Computed values

HSE06+D3 predicts that CaClI (C2/m, #12) (at 1 GPa) has a calculated bandgap of 5.27 eV.
HSE06+D3(BJ) predicts that Bi₄S₄I₃Cl (P3m1, #156) (remark: doubtful) has a hole conductivity effective mass (directional harmonic mean) of 0.552 m_e.